formula	symmetry	theory	remark	result
pyrite-type RhSe₂	Pa-3	B3LYP	-	μ_spin(Rh) 0.49 Bohr magnetons
Rh₂Si	Pnma	vdW-DF-cx	-	μ_spin(Rh) 0.00 Bohr magnetons
Heusler MnRh₂Ge	-	revTPSS	-	μ_spin(Rh) 0.00 Bohr magnetons; μ_spin(Mn) 3.54 Bohr magnetons
tetragonal Heusler SnFeRh₂	-	hybrid DFT (HSE06)	-	μ_spin(Rh) 0.44 Bohr magnetons; μ_spin(Fe) 3.62 Bohr magnetons
Heusler SnMnRh₂	-	HSE06+D3	-	μ_spin(Rh) 0.49 Bohr magnetons; μ_spin(Mn) 4.19 Bohr magnetons
HfRh	Pm-3m	r²SCAN+D3	-	μ_spin(Rh) 0.00 Bohr magnetons
B2 YRh	Pm-3m	PBE0	-	μ_spin(Rh) 0.00 Bohr magnetons
RhHo	Pm-3m	hybrid DFT (HSE06)	4f moments left out	μ_spin(Rh) 0.00 Bohr magnetons